Calculated properties

NbMoN$_{2}$ (space group Pmm2, no. 25) | r2SCAN | density of states within about 0.4 eV of the Fermi energy: 0.388 states/eV per atom
La$_{2}$CoIn$_{8}$ (space group P4/mmm, no. 123), point defect Pb$_{In}$ (site 3 of 3), 6.25% Pb doping | vdW-DF-cx | density of states within about 0.4 eV of the Fermi energy: 0.501 states/eV per atom
ZrTi3N4 (space group Pm-3m) | r²SCAN+rVV10 | density of states within about 0.4 eV of the Fermi energy: 0.422 states/eV per atom
HfZrS$_{2}$Te$_{2}$ (space group Pm, no. 6), point defect V$_{Zr}^{×}$, 24-site supercell | LDA | density of states within about 0.4 eV of the Fermi energy: 0.360 states/eV per atom
Ba$_{2}$MgInSi$_{2}$ (space group Pmm2, no. 25) | r2SCAN | density of states within about 0.4 eV of the Fermi energy: 0.423 states/eV per atom
SnGe (space group P3m1, no. 156), point defect Cu$_{i}^{×}$, 24-site supercell | LDA | density of states within about 0.4 eV of the Fermi energy: 0.127 states/eV per atom
NbW$_{3}$Se$_{8}$ (space group P$\bar{6}$m2, no. 187), point defect S$_{Se}$ (site 2 of 4), site fraction 1/24 | r²SCAN+rVV10 | density of states within about 0.4 eV of the Fermi energy: 0.226 states/eV per atom
Nb$_{2}$W$_{2}$S$_{5}$Te$_{3}$ (space group Pm, no. 6) | PBE (remark: doubtful: the average over energy may be far from the value at the Fermi level itself, and can even change the other way) | density of states within about 0.4 eV of the Fermi energy: 0.351 states/eV per atom
Fe2Co3PtNi2 (space group R3m) | PBE | density of states within about 0.4 eV of the Fermi energy: 1.100 states/eV per atom | spin polarization around the Fermi energy: -65.56 % | highest spin magnetic moment among all atomic sites: 2.712 μ_B
NiAs-type CrSb (space group P63/mmc), (11-20) surface, 4.0 Å film | LDA | density of states within about 0.4 eV of the Fermi energy: 0.682 states/eV per atom | spin polarization around the Fermi energy: 38.65 % | highest spin magnetic moment among all atomic sites: 3.262 μ_B
Pt3S2Se4 (space group C2/m), neutral Se-on-S antisite, 27-atom cell | LDA (remark: doubtful) | density of states within about 0.4 eV of the Fermi energy: 0.243 states/eV per atom
CuO (space group P6$_{3}$mc, no. 186), point defect N$_{O}$, site fraction 1/18 | PBEsol | density of states within about 0.4 eV of the Fermi energy: 1.000 states/eV per atom